DFT results

gas-phase dissociative ionization e⁻ + InMe(Me-amd) → InMe + Me-amd⁺ (rearranged) + 2 e⁻, Me-amd: N,N'-dimethylacetamidinato / r2SCAN-D4//ωB97X-D3(BJ) (remark: not checked against measurements) / thermodynamic threshold energy at 0 K: 10.23 eV
low-density amorphous InGaZnO4 (5.24 g/cm³), 24 In atoms, defect-free quenched configuration #5 / r²SCAN (remark: such values missed their lab check, which had only other elements; a learned potential made the glass) / mean absolute ¹¹⁵In NQCC (C_Q) over all In nuclei: 218 MHz / mean absolute ¹¹⁵In quadrupolar coupling constant C_Q over the 17 sites coordinated by 5 O atoms: 208 MHz / mean absolute ¹¹⁵In quadrupolar coupling constant C_Q over the 6 sites coordinated by 6 O atoms: 232 MHz
H atom loss from gaseous SbHBr to form SbBr / B2GP-PLYP-D3(BJ)//ωB97X-D3(BJ) (remark: not checked against measurements) / bond dissociation energy at 0 K: 2.41 eV
bare α-Al2O3 (0001) substrate, Cl atom (bonded to Al of the surface) of reacted GeCl4 (split into Cl3Ge (on Al and O) and Cl (on Al)), surface coverage 0.73 nm⁻² / r2SCAN ΔSCF on r2SCAN+rVV10 geometries (remark: its lab check passed, but had no case like this; other products may be lower) / Cl 2p3/2 core-electron binding energy (CEBE) from the adsorbate-free substrate's vacuum level on a scale anchored to one measured line: 202.86 eV
O vacancy with extra SH, near the a-Al2O3/a-InGaZnO4 interface, distance from interface 1 into the amorphous Al2O3: 0.6 Å / r²SCAN (remark: one site in one model; one charge is only metastable; the glass itself may hold the carrier; the passivant doesn't stay bonded at the defect; the same calculation in HSE06 missed its lab check) / (+3/+2) charge transition level above the VBM of amorphous InGaZnO4: 1.65 eV
loss of NCO from Ga(NCO)2 to give Ga(NCO) in the gas phase / CCSD(T)//ωB97X-D3(BJ) (remark: not checked against measurements) / bond dissociation energy at 0 K: 2.05 eV
gas-phase reaction GeMe(NMe2)3 → GeMe(NMe2)2 + NMe2 / PBE0-D3(BJ) (remark: not checked against measurements) / bond dissociation enthalpy (BDE) at 298 K: 291.6 kJ/mol / reaction entropy change at 298 K, 1 bar: 205 J/(mol K)
unsupported 6-cation-layer HfO2 (110) slab cleaved from the tetragonal P42/nmc phase, hkl for a 3.6 × 3.6 × 5.2 Å cell, 1 O_ads (peroxo) per 26 Å² cell per side / r2SCAN on r2SCAN+rVV10 geometries (remark: not checked against measurements; it may have no barrier to the lower form; only metastable) / surface energy γ (mean of both faces, relative to the crystal and free O2 at 0 K): 1.9 J/m2 / energy with respect to the bulk monoclinic (P21/c) phase and isolated O2 at 0 K: 667.9 meV per cation / size of the vacuum-level shift from one face to the other: 0.00 eV
isolated Nb adatom on C40-type NbSi2(10-11) with Si termination, most stable of the surface-atom displacements tried in the original surface cell / RPBE (remark: the same calculation in r2SCAN missed its lab check on pure metals' adatoms; its lowest form is Nb on Si's site plus Si adatom; a lower path may exist; this form of the face wouldn't be stable in equilibrium) / barrier height for migration along the [010] direction: 1.28 eV / ΔEf + ΔEm for diffusive transport along [010], stoichiometric crystal at 300 °C: 2.35 eV / migration energy barrier Em along [010] with respect to the path's lowest metastable configuration: 1.23 eV / transition state energy ETS along [010] with the unreconstructed defect as the energy zero: 1.20 eV / migration barrier across [010]: 1.74 eV / total activation energy of diffusion (E_form + E_mig), direction perpendicular to [010], stoichiometric crystal at 300 °C: 2.81 eV
diamond cubic Si in Fd-3m, H migration by the interstitial mechanism, path: the lowest for long-range travel, charge +1 / HSE06 / migration energy: 0.50 eV
V_N near the Si2N2O/Si(001) interface, interface 2, depth 4.6 Å into a-Si2N2O, 3 silicon neighbors / TASK (remark: one site in one model; the same calculation in HSE06 missed its lab check) / effective U for charge state 0: -0.82 eV
reaction Al(C2H5)2* + CoCl2* → Al(C2H5)2Cl* + CoCl* on the Al/Co-terminated CoAl(110) surface / harmonic transition-state theory on r2SCAN+rVV10//rev-vdW-DF2 (remark: the same calculation in rev-vdW-DF2 missed its lab check on barriers; the energy of spin polarization is rev-vdW-DF2's; the saddle has no imaginary mode on a rigid slab; close to its periodic image, so may depend on the cell's size; may be too high, as its change with spin is borrowed; the saddle is only one stage's, and another may be higher; the barrier may be too low, as DFT didn't follow the whole path; DFT didn't follow the whole path; the slab's lower magnetic state isn't used) / log10 of the forward reaction rate per site in s⁻¹ at unit coverages and 200 °C: 3.9 / log10 of the forward reaction rate per site in s⁻¹ at unit coverages and 300 °C: 5.5 / log10 of the forward reaction rate per site in s⁻¹ at unit coverages and 400 °C: 6.6
gas-phase reaction La(NMe2)3 + NH3 → La(NH2)(NMe2)2 + HNMe2 / transition-state theory on r2SCAN-D4//PBE0-D3(BJ) (remark: not checked against measurements; the saddle lies below the separated products; the reactants first form a complex; the barrier from the reactants' complex may be much higher) / log10 of the pseudo-first-order rate constant in s⁻¹ at 100 Pa of co-reactant and 300 °C: 6.3 / log10 of the pseudo-first-order rate constant in s⁻¹ at 100 Pa of co-reactant and 400 °C: 5.8
β-Si3N4(0001) with mixed NH2 (6.0 per nm²) and NH (6.0 per nm²) termination, reaction N-H* + Si(nPr)(OMe)3 → N-Si(nPr)(OMe)2* + MeOH (first ligand exchange), surface cell area 1.50 nm² / r2SCAN+rVV10 / zero-point energy correction to the activation energy from the adsorbed state: -0.09 eV / ZPE(TS) − ZPE(separated reactants): -0.07 eV / ΔE_ZPE of adsorption, prior to reaction: 0.02 eV / difference in zero-point energy between the separated products and the separated reactants (products minus reactants): -0.04 eV
second intermediate in the aqueous cleavage of the Si-O bond of Si(OSi(OH)3)F2-OSi(OH)3 (a cluster model of SiO2) by F⁻, 3 further explicit waters, etchant at 1 mol/L, associative path; at this point: adduct / ωB97M-V/SMD//B3LYP-D4 / Wiberg bond order (WBO) of the silicon–oxygen bond to the leaving group: 0.56 / intrinsic atomic orbital (IAO) charge on the Si center: 1.94 e / IAO charge on the leaving O: -1.04 e
wurtzite GaN, Vac(N)–Sn(Ga) complex, charge +2, atom: Ga with 3 N at 1.89 to 1.90 Å, 2.1 Å from the defect / r²SCAN (remark: the vacancy's electrons may be shared out unevenly) / Ga Bader charge q (ground state): 1.42 e / defect-induced change in the Bader charge on gallium: -0.19 e
gas-phase dissociative ionization e⁻ + SnMe3(GeH3) → SnMe2(GeH3)⁺ + CH3 + 2 e⁻ / B2GP-PLYP-D3(BJ)//ωB97X-D3(BJ) (remark: not checked against measurements) / thermodynamic threshold energy at 0 K: 9.23 eV
amorphous Si28B24N54C8H10 cell representing SiBCN with 8 at.% H, reaction Si-N + H2 → Si-H + H-N of one molecule with one Si-N bond, one typical site with d(Si–N) = 1.77 Å, CN(attacked Si) = 4 N, CN(leaving N) = 1 B + 2 Si, angles at N = 110° and 130° to this bond / r2SCAN on r2SCAN+rVV10 geometries (remark: the same calculation in r2SCAN+rVV10 missed its lab check on reaction energies; the glass is a bond-switching model; other bonds change too; this glass's gap and easiest reactions may be those of defects; the attacked bond doesn't fully break) / reaction energy relative to the gas-phase molecule and the pristine glass (negative = exothermic): 1.14 eV
WSi2 in I4/mmm, C11b-type structure, isotropic in-plane tensile strain in (110), perpendicular lattice spacing optimized / r²SCAN (remark: not checked against measurements; in r2SCAN an instability sets in before the peak) / ideal biaxial strength (first maximum of the true stress): 36.8 GPa / nominal equibiaxial strain at the stress maximum: 14 % / ideal strength normalized by the biaxial modulus: 0.060
a-In–Ga–Zn–O with cation ratio In:Ga:Zn = 2:3:1, In atom (neighbours O at 2.12, 2.15, 2.17, 2.21 and 2.38 Å; H at 2.08 Å; nearest metal Ga at 2.92 Å; 2.08 Å from the defect) at an O vacancy holding one H (charge 0; as H on metal; the missing O was bonded to 2 In, 1 Ga and 1 Zn; nearest metals In at 1.9 Å, In at 2.0 Å, In at 2.6 Å, In at 2.8 Å and Ga at 3.4 Å) / HSE06 on r2SCAN geometries (remark: a learned potential made the glass; this form is never the stable one in HSE06) / spin-up minus spin-down s-electron count in the atomic PAW sphere: 0.001 electrons / atomic p spin population (PAW sphere): 0.000 electrons / l = 2 spin population in the atom's PAW augmentation sphere: 0.000 electrons
amorphous ternary oxide containing indium and zinc in a mole ratio of 1 to 2, O atom (bonded to 2 In and 2 Zn at 1.95 to 2.31 Å), defect-free quenched configuration #1 / HSE06 on r2SCAN geometries (remark: such values missed their lab check; a learned potential made the glass; the sign means little, as η is near 1) / C_Q(¹⁷O): -2.44 MHz
trigonal Te in P3121, interstitial P, in the growth that favours it most, with chemical potentials relative to the elements of 0 eV for P / r2SCAN+rVV10 with HSE06 band edges (remark: an unsure finite-size correction; a lower state may be missing; not checked against measurements) / energy of formation for net charge +3 with the electron chemical potential at the VBM: 1.60 eV / energy of formation for net charge +2 with the electron chemical potential at the VBM: 1.75 eV / energy of formation for net charge +1 with the electron chemical potential at the VBM: 1.80 eV / energy of formation for net charge 0 with the electron chemical potential at the VBM: 2.15 eV / energy of formation for net charge -1 with the electron chemical potential at the VBM: 2.56 eV / formation energy with the Fermi level at midgap: 2.10 eV
wurtzite CoO(0001) with 5.7 bridging OH per nm² (a model of cobalt's native oxide) versus amorphous SiO2 with 4.1 OH per nm², initial uptake of bis(cyclopentadienyl)ruthenium with no inhibitor, 10 Pa precursor partial pressure / transition-state theory on optB88-vdW//r2SCAN+rVV10 (no better than guessing on published processes) (remark: r2SCAN+rVV10 missed its lab check on sticking probabilities; first steps on ideal surfaces, not a film's selectivity; one patch of a glass that a learned potential made; the slab has a lower form; this approach missed its lab check on selectivity; this method nearly closes the oxide's gap; uptake on oxidised Co is rough) / log10 of the uptake rate ratio, surface-oxidized Co versus SiO2, 150 °C: 10.6 / log10 of the uptake rate ratio, surface-oxidized Co versus SiO2, 250 °C: 8.1 / log10 of the uptake rate ratio, surface-oxidized Co versus SiO2, 350 °C: 6.3
O2 adsorbed on Ru(0001) in the presence of 1.3 preadsorbed ethylbenzene molecules per nm², 1.59 nm² cell, PhEt: ethylbenzene / RPBE//rev-vdW-DF2 (remark: the same calculation in rev-vdW-DF2 missed its lab check on clean surfaces; an adsorbed state may be short-lived) / binding energy to the surface (negative if bound): -1.27 eV
Si0.5Ge0.5(100)-(2×1), with one H on each dimer atom, etch step (*Si)GeF3 + HF(g) + H2O(g) → *SiH + GeF4(g) + H2O(g) (HF breaking the last Ge-Si back bond, with H2O as the proton's relay; once the site has reacted with 2 HF), at a site where one Ge atom starts bonded to F at 1.72, F at 1.74, F at 1.74, Si at 2.39 Å, 1.22 nm² cell / rev-vdW-DF2//r2SCAN+rVV10 (remark: not checked against measurements; one random arrangement of the alloy) / coadsorption energy of the two molecules before reaction (negative = bound): -0.81 eV / reaction energy from the separated reactants to the separated products: 0.36 eV / reaction energy with products still adsorbed, relative to the separated reactants: 0.38 eV / energy to desorb both gaseous products: -0.02 eV
amorphous SiO2 with 4.1 OH/nm², reaction Ru(dmbd)(CO)3 → Ru(dmbd)(CO)2* + CO (Ru(dmbd)(CO)3 = tricarbonyl(2,3-dimethylbutadiene)ruthenium) at a full inhibitor layer of trimethoxy(propyl)silane (bound by Si(nPr)(OMe)3 + H* → SiC5H13O2* + CH4O; 2.8 per nm²), cell footprint 1.45 nm², gas pressure set to 10 Pa / transition-state theory on rev-vdW-DF2//r2SCAN+rVV10 (remark: not checked against measurements; from a constrained structure, not a true saddle; one patch of a glass that a learned potential made; the final products' energy is unknown; the slab has a lower form; with estimated vibrations) / log10 of the net rate per site in s⁻¹ at 150 °C, ignoring competing reactions: -59.7 / log10 of the net rate per site in s⁻¹ at 250 °C, ignoring competing reactions: -49.0 / log10 of the net rate per site in s⁻¹ at 350 °C, ignoring competing reactions: -41.7
Pca2₁ Hf0.5Zr0.5O2 with 6.25% Ce on the cation sites, (001)-oriented film at +2% biaxial strain, single Hf15Zr15Ce2O64 special quasirandom structure, lowest unconstrained polarization-switching path found for 32 formula units / PBEsol (remark: not checked against measurements; the path passes a structure below both polar states; its saddle is one of uniform reversal) / ferroelectric switching energy barrier: 14.6 meV per formula unit
Pt cluster with 4 atoms on Ta(110), lowest-lying isomer found, unreacted with the support / PBEsol (remark: the same calculation in r2SCAN+rVV10 missed its lab check) / cluster binding energy per atom vs. separated adatoms on the surface (positive = bound): 0.01 eV / ΔE for detaching one adatom to infinite separation on the surface: 0.10 eV / energy per atom relative to the bulk metal: -1.26 eV / E_frag (2 + 2 atoms, fragments adsorbed): 0.21 eV
cyclo[CH(SiCl)CHCHCHCH](ads) → cyclo[CH(Si)CHCHCHCH](ads) + Cl(ads) over Si-terminated TaSi2 (10-12) / r2SCAN+rVV10//rev-vdW-DF2 (remark: the same calculation in rev-vdW-DF2 missed its lab check) / activation barrier relative to the adsorbed reactant: 0.36 eV
Nb2C in P-3m1, relaxed using the r2SCAN functional / PBEsol + Boltzmann transport with a constant relaxation time (remark: the same calculation in r2SCAN missed its lab check on Hall coefficients for a constant mean free path; the lattice has imaginary phonons at 295 K in one or more functionals) / 295 K ordinary Hall coeff. (low field, B along a, − for electrons, + for holes): -25.5 ×10⁻¹⁰ m³/C / low-field ordinary Hall coefficient RH at 295 K for B ∥ c: -17.2 ×10⁻¹⁰ m³/C / direction-averaged ordinary low-field Hall coefficient RH at 295 K (negative for electrons): -22.7 ×10⁻¹⁰ m³/C
YRh3 in P63/mmc, relaxed using the r2SCAN functional / r2SCAN with spin–orbit coupling + Boltzmann transport with a constant mean free path (remark: not checked against measurements) / Δρ⊥/ρ0 (orbital, averaged over three axes, Bλ = 100 T·nm): 4.8 % / Δρ⊥/ρ0 (orbital, averaged over three axes, Bλ = 1000 T·nm): 94 % / longitudinal orbital MR (three-axis average, field × mean free path = 100 T nm): 1.1 % / longitudinal orbital MR (three-axis average, field × mean free path = 1000 T nm): 13 %
wurtzite-type AlN containing O at 12.5% of anion sites and charge-balancing cation vacancies at 4.17% of cation sites, σ = 0, Al46N42O6 supercell, monodomain / LDA (remark: the same calculation in r2SCAN+rVV10 missed its lab check) / piezoelectric coefficient d33: 6.7 pm/V / piezoelectric coefficient d31: -3.1 pm/V / piezoelectric coefficient d15: -3.4 pm/V / d33,f (clamped film, along c): 4.72 pm/V